Calculated properties

formula & theory & shortest molybdenum-molybdenum bond from adsorbate to surface [Å] & minimum bond length from adsorbed-species carbon to surface molybdenum [Å] & minimum bond length from adsorbed-species hydrogen to surface molybdenum [Å] & r_max(C–C), adsorbate-internal bonds [Å] & longest molybdenum-carbon bond length in the adsorbate [Å] & intramolecular C–H bond length of the adsorbed species [Å] \\
\hline
Mo(EtCp)2 adsorbed on Mo(110) & rev-vdW-DF2 & 2.58 & 2.18 & 2.06 & 1.53 & 2.43 & 1.15 \\